a short-circuited NiAl(001)/Zn₀.₆₇Mg₀.₃₃O(0001)/NiAl(001) capacitor with a wurtzite film and Ni-terminated electrodes (8 cation planes thick, ordered alloy with zigzag chains of the rarer cation, CsCl-type NiAl strained to fit the film, abrupt single-domain model, at the interface that the polarization points away from) was studied in r²SCAN+rVV10 (remark: not checked against measurements), where its number of contacts per unit area between film Mg and electrode Ni atoms equals 7.3 per nm², its minimum distance between Mg in the film and Ni in the electrode equals 2.79 Å and its average Mg(film)–Ni(electrode) bond length equals 2.96 Å.